Computed values

Q: What does RPBE ΔSCF on r²SCAN+rVV10 geometries give for a surface Cu atom (bonded to H and 7 Cu; level with the adsorbate-free surface's top heavy atom; one of 2 alike) beside the adsorbed product of the step H2 → H* + H* (H2 dissociates at a bond to H) on adsorbate-free Cu(110) (at a coverage of 0.93/nm²) (remark: the product may have lower forms)?
A: The core-level Cu 2p3/2 binding energy (from the Fermi level, calibrated to one measured line) is 932.61 eV and the core-level Cu 2p3/2 binding-energy shift (relative to the substrate's own line) is -0.20 eV.